Computed values

We ran PBEsol+D3(BJ) on Au2Mg (space group I4/mmm, #139) and found that its average volume per atom is 17 Å3/atom.